* HfO2/SiO2/(110) Si heterostructure, O atom (bonded to 3 Hf at 1.99 to 2.05 Å; 2.8 Å from the defect's centre; 1.5 Å into the amorphous HfO2 from the SiO2/HfO2 interface nearest the channel's upper face) at an O vacancy (charge 0; 0.9 Å into the amorphous HfO2 from the SiO2/HfO2 interface nearest the channel's upper face) in a stack: HSE06 ΔSCF (remark: atoms' shifts narrowly missed their lab check; one small model of the interface; includes this model's interface dipole) ΔE_B(O 1s) relative to the average inside the defect-free amorphous SiO2 on the upper channel surface -1.67 eV
* a-InZnO (In:Zn = 1:3), O atom (neighbours Zn at 1.94 Å (which has 4 O), Zn at 2.00 Å (3 O), Zn at 2.00 Å (4 O), Zn at 2.13 Å (4 O); 2.59 Å from the defect) at an O vacancy (charge 0; the missing O was bonded to 4 Zn; nearest metals Zn at 1.6 Å, Zn at 1.8 Å, Zn at 1.9 Å, Zn at 2.1 Å and Zn at 3.5 Å): HSE06 ΔSCF on r²SCAN geometries (remark: not checked against measurements; a learned potential made the glass) O 1s core-level binding energy shift relative to the O average in the defect-free film 0.22 eV
* a-InGaO (In:Ga = 1:5), O atom (of those within 4 Å) whose 1s level changes most at an O vacancy (charge 0): r²SCAN ΔSCF (remark: not checked against measurements; a learned potential made the glass; some sites include a lasting rearrangement of the glass) mean core-level binding-energy shift ΔE_B of O 1s (11 sites bonded to 1 In and 2 Ga, zero at the O average of the defect-free film) -0.22 eV
* La2O3(0001) (hexagonal phase, clean surface), surface O atom (bonded to H and 3 La; 0.5 Å above the adsorbate-free surface's top heavy atom) beside reacted H2S (split into SH (on La) and H (on O)), coverage 0.83 per nm²: r²SCAN ΔSCF on r²SCAN+rVV10 geometries (remark: its lab check passed, but had no case like this; the substrate's O line converged slowly; other products may be lower; a little less sure, as it converged slowly) O 1s binding energy shift relative to the substrate peak 2.91 eV, O 1s XPS shift due to final-state effects, measured from the substrate's own peak 1.43 eV
* amorphous Al2O3 film on amorphous In3GaZn2O8, O atom (bonded to 1 H at 1.01 Å, 1 Zn at 2.02 Å and 2 In at 2.12 to 2.41 Å; bonded to the added H; 6.6 Å into the amorphous In3GaZn2O8 from the other interface) at Sn on In's site with added H (charge +2; 7.1 Å into the amorphous In3GaZn2O8 from the interface) in a stack: HSE06 ΔSCF (remark: atoms' shifts narrowly missed their lab check; one small model of the interface) E_B − ⟨E_B⟩ for O 1s (average taken inside the amorphous In3GaZn2O8 without the defect) 1.99 eV
* amorphous In-Ga-Zn-O (In:Ga:Zn = 1:3:2), O atom (neighbours Ga at 1.83 Å (which has 4 O), Ga at 1.86 Å (4 O), Zn at 1.99 Å (4 O)), defect-free, quenched sample 8: LAK ΔSCF on r²SCAN geometries (remark: not checked against measurements; a learned potential made the glass) O 1s core-level binding energy shift relative to the O average in the defect-free film 0.20 eV
* rutile GeO2, H interstitial defect paired with Ga at the Ge position (H(i)–Ga(Ge)), charge 0, atom: O with 1 H at 0.99 Å, 2 Ge at 1.98 to 2.01 Å and 1 Ga at 2.06 Å, 1.0 Å from the defect: r²SCAN ΔSCF (remark: such values missed their lab check) O 1s core-level binding energy shift from the defect-free crystal 1.69 eV, initial-state contribution to the O 1s core-level shift relative to the perfect crystal 1.36 eV, final-state contribution to the O 1s core-level shift relative to the perfect crystal 0.33 eV
* hydroxyl-covered (0001) face of alpha-Al2O3 bearing 15.3 bridged OH groups per square nanometre, O atom (in C10H14IrO4; bonded to C and Ir; O-C 1.28 Å, O-Ir 1.99 Å; one of 2 alike) of the adsorbed product of the step O-H* + Ir(acac)3 → O-Ir(acac)2* + Hacac, coverage 0.73 per nm²: r²SCAN ΔSCF on r²SCAN+rVV10 geometries (remark: not checked against measurements; the product may have lower forms) core-level O 1s binding-energy shift (relative to O bonded to C and Ir in gaseous Ir(acac)3) -0.75 eV, initial-state part of the O 1s shift (relative to O bonded to C and Ir in gaseous Ir(acac)3) -0.04 eV
* amorphous Al2O3 film on amorphous SiO2, O atom (bonded to 3 Al at 1.78 to 1.94 Å; 3.5 Å from the defect's centre; 3.7 Å into the amorphous Al2O3 from the other interface) at an O vacancy (charge 0; 4.4 Å into the amorphous Al2O3 from the interface) in a stack: HSE06 ΔSCF (remark: atoms' shifts narrowly missed their lab check; one small model of the interface; includes a wider rearrangement of the stack; atoms move off their sites) E_B − ⟨E_B⟩ for O 1s (average taken inside the amorphous Al2O3 without the defect) 0.23 eV
* monoclinic HfO2 (P21/c, no. 14), Ta at the Hf position paired with Sn at the Hf position (Ta(Hf)–Sn(Hf)), charge +1, atom: O with 1 Sn at 2.07 Å, 1 Ta at 2.07 Å and 1 Hf at 2.10 Å, 2.1 Å from the defect: r²SCAN ΔSCF (remark: such values missed their lab check) O 1s XPS chemical shift vs. the equivalent site in the defect-free crystal 0.52 eV, O 1s BE shift referenced to the mean over O sites in the pristine host 0.28 eV, O 1s initial-state CLS vs. the equivalent site in defect-free bulk 0.68 eV, final-state contribution to the O 1s core-level shift relative to the same site in the perfect crystal -0.16 eV
* amorphous In-Zn oxide (In:Zn = 1:2), O atom (of a hydroxyl; neighbours Zn at 2.05 Å (which has 5 O), In at 2.17 Å (6 O), Zn at 2.38 Å (5 O); H at 0.966 Å; 0.97 Å from the defect) at interstitial H (charge -1; as a hydroxyl; nearest metals Zn at 2.5 Å, In at 2.8 Å, Zn at 2.9 Å, Zn at 3.1 Å and In at 3.1 Å): r²SCAN ΔSCF (remark: a learned potential made the glass; it may ionize in a larger cell; metals trap two of the electrons, and in HSE06 such forms are almost never as stable as charge +1; without the cell's charged background, about 0.2 eV higher per unit of positive charge) O 1s core-level binding energy shift relative to the O average in the defect-free film 1.24 eV
* a-GaZnO (Ga:Zn = 1:2), O atom (neighbours Ga at 1.85 Å (which has 4 O), Ga at 1.91 Å (3 O), Zn at 1.94 Å (4 O); 3.21 Å from the defect) at an O vacancy (charge 0; the missing O was bonded to 3 Ga; nearest metals Ga at 1.4 Å, Ga at 1.7 Å, Ga at 2.4 Å, Zn at 3.4 Å and Zn at 3.7 Å): LAK ΔSCF on r²SCAN geometries (remark: not checked against measurements; a learned potential made the glass; includes a lasting rearrangement of the glass) O 1s core-level binding energy shift relative to the O average in the defect-free film 0.04 eV